Formula & Symmetry & Case & Functional & Remark & Result \\
\hline
Zr$_{3}$TeSe$_{5}$ & Cm, No. 8 & - & rev-vdW-DF2 & - & density of states within about 0.4 eV of the Fermi energy 0.202 states/eV per atom \\
BaAg$_{2}$Bi$_{2}$(100) & P4/nmm, No. 129 & 9.9 Å film & optB88-vdW & - & density of states within about 0.2 eV of the Fermi energy 0.473 states/eV per atom \\
delafossite silver indium oxide & - & $\mathrm{Se_{In}}$ defect, 1 in 7 & DFT (PBEsol) & - & substitutional energy 3.88 eV \\
Ba$_{2}$NiF$_{6}$ & - & (0001) thin film, about 9 Å thick (on the ordered crystal's own axes) & HSE06 hybrid DFT & - & net spin moment 0.22 μ_B/atom \\
Rh2In2Sn & P4/mbm & Si substituting for Sn, 1 in 6 & r²SCAN+D3(BJ)-ATM & - & substitutional energy -0.08 eV \\
CoPdNi$_{2}$(11$\bar{2}$0) & R3m, No. 160 & 3.8 Å film & DFT (PBEsol) & - & γ$_{surf}$ 2.37 J m⁻² \\
AuAgSb & F-43m & (110) surface, 13.6 Å film & optB86b-vdW & doubtful: it includes the strain energy of another functional's geometry & γ$_{surf}$ 0.69 J m⁻² \\
ordered GaP$_{0.6}$As$_{0.4}$ & Cm, No. 8 & - & MACE-MPA-0 (machine-learned potential) & - & lowest q = 0 optical phonon frequency ν$_{opt}$ (minus sign if imaginary) 75.83 cm⁻¹ \\
MoNi2Si2 & P4/mbm & (100) surface, 13.4 Å film & DFT (PBEsol) & - & work function 5.19 eV \\
FePt$_{2}$ & - & (10$\bar{1}$0) thin film, about 15 Å thick, with Mn for the outermost Fe & HSE06 hybrid DFT & - & calculated band gap E$_{g}$ 0.00 eV \\
germanium selenide & - & freestanding sheet & HISS & doubtful & valence band maximum below the vacuum level 6.37 eV \\
Ru$_{2}$Rh$_{9}$Pt & P4/mmm, No. 123 & - & DFT (PBEsol) & - & density of states within about 0.4 eV of the Fermi energy 1.213 states/eV per atom \\
Pt2NiAl4 & R-3m & - & DFT (PBEsol) & - & elastic stiffness c33 257.4 GPa; elastic stiffness c44 36.74 GPa; isotropic Poisson ratio (VRH) 0.391; polycrystalline longitudinal elastic wave velocity v$_{l}$ 4.895 km/s; v$_{t}$ (polycrystal) 2.073 km/s; elastic-constant Debye temperature T$_{D}$ 284.7 K \\
NbCoGe(001) & Pnma, No. 62 & 3.5 Å film & HSE06 hybrid DFT & doubtful: it includes the strain energy of another functional's geometry & γ$_{surf}$ 2.52 J m⁻² \\
SrAg$_{2}$Al$_{2}$(100) & I4/mmm, No. 139 & 6.5 Å film & HISS & - & calculated band gap E$_{g}$ 0.00 eV \\
In3AlPAs3 & Pmm2 & Hg substituting for Al, 1 in 4 & HSE06 hybrid DFT & doubtful: it includes the strain energy of another functional's geometry & substitutional energy 2.19 eV \\